crystal	space group	case	functional	remark	result
trigonal InGaPSb	P3m1, trigonal	-	PW91	-	density of states within about 0.4 eV of the Fermi energy 0.178 states/eV per atom
AgAuYTlO4	P-6m2	2 + 2 superlattice	BLYP	doubtful	density of states within about 0.4 eV of the Fermi energy 0.097 states/eV per atom
rhombohedral MnCoRu2O6	R3, rhombohedral	1 + 1 superlattice	DFT (PBE)	not the ground state; doubtful	density of states within about 0.4 eV of the Fermi energy 0.712 states/eV per atom; spin polarization P close to the Fermi level 11.61 %; largest single-site spin moment (m_max) 2.556 μB
cubic ScNbRu2	Fm-3m, cubic	-	DFT (PBE)	-	density of states within about 0.4 eV of the Fermi energy 0.292 states/eV per atom